AgTeS2 [Pmn21], +1% biaxial strain in the (010) plane; r2SCAN+SOC (remark: doubtful: the average over energy may be far from the value at the Fermi level itself, and can even change the other way); density of states within about 0.2 eV of the Fermi level: 0.183 states/eV per atom
ScSe3 [Cmcm], -2.4% uniaxial strain along [010]; r2SCAN+D3(BJ); density of states within about 0.2 eV of the Fermi level: 0.171 states/eV per atom; energy relative to the unstrained cell: 3.604 meV/atom; uniaxial stress, positive in tension: -2.145 GPa
Mn6CAs2 [P-31m], at 10 GPa; mBEEF (remark: doubtful: the cell isn't fully relaxed); density of states within about 0.2 eV of the Fermi level: 0.988 states/eV per atom; spin polarisation near the Fermi level: -3.90 %; largest spin moment on one atom: 2.086 μB
Au3FeTi4 [P4/mmm], +0.75% biaxial strain in the (110) plane; TM; density of states within about 0.2 eV of the Fermi level: 1.115 states/eV per atom
In3Fe3Mn2 [Pmmm]; PBEsol (remark: doubtful: it relaxed to a cell whose proportions differ from the given one's by over 8%); density of states within about 0.2 eV of the Fermi level: 0.784 states/eV per atom; spin polarisation near the Fermi level: -47.84 %; largest spin moment on one atom: 2.846 μB
Ga4Nb3Ti [Pmm2]; PBEsol; density of states within about 0.2 eV of the Fermi level: 0.403 states/eV per atom
La3AuN3 [P4/mmm], +2.25% uniaxial strain along [100], other dimensions held; HSE03+SOC; density of states within about 0.2 eV of the Fermi level: 0.238 states/eV per atom; energy relative to the unstrained cell: 5.664 meV/atom; uniaxial stress, positive in tension: 4.330 GPa
Li2Pd5Sb [I4/mmm], on the lattice of Pd5Cu2Sb; LDA; density of states within about 0.2 eV of the Fermi level: 0.390 states/eV per atom
MoAs2 [Cmc21], at 12 GPa; rMS-RPBEl; density of states within about 0.2 eV of the Fermi level: 0.158 states/eV per atom
Ni3CoGe2 [P4mm]; LAK; density of states within about 0.2 eV of the Fermi level: 0.662 states/eV per atom
PdNi3Pt3Si2 [I-4m2], at 6 GPa; PBEsol; density of states within about 0.2 eV of the Fermi level: 0.799 states/eV per atom
Pd3FeB4 [Pmm2]; r²SCAN; density of states within about 0.2 eV of the Fermi level: 0.289 states/eV per atom; spin polarisation near the Fermi level: -7.67 %; largest spin moment on one atom: 1.938 μB